We ran r2SCAN with HSE06 band edges on Pb on B's site in zinc-blende BP in F-43m (remark: not converged with the cell's size; spin-orbit coupling matters here, and is left out; may be too deep; only probably shallow; this method missed its lab check) and found that its donor level (+1/0) above Ev is 1.84 eV and its donor level (+1/0) below Ec is 0.12 eV.